Fr3Na(O2)4 (I-42m) by DFT-r2SCAN => field gradient Vzz (Na) -0.69 ×10²¹ V/m², field gradient's asymmetry (Na) 0.06, quadrupole coupling size (Na) 1.74 MHz, highest NQR line (Na) 0.870 MHz
Zr3Pd (Cmcm) by DFT-r2SCAN => field gradient Vzz (Pd) 12.2 ×10²¹ V/m², field gradient's asymmetry (Pd) 0.02, quadrupole coupling size (Pd) 195 MHz, highest NQR line (Pd) 58.4 MHz